First-principles data

r²SCAN predicts that orthorhombic TaNi3AlGa in #47 (1/1 superlattice) has a mean bond length at the Ga site for 8-fold coordination of 2.467 angstrom.
PBEsol gives orthorhombic Mn2Co2Pt2AlGa in #31 (2/2 superlattice) a mean bond length at the Ga site for 8-fold coordination of 2.567 angstrom.
PBEsol predicts that orthorhombic Ti2Fe4AlGa in #51 (2/2 superlattice) has a mean bond length at the Ga site for 8-fold coordination of 2.483 angstrom.
r²SCAN predicts that orthorhombic Ni3HgAlGa in #47 (1/1 superlattice) has a mean bond length at the Ga site for 8-fold coordination of 2.470 angstrom.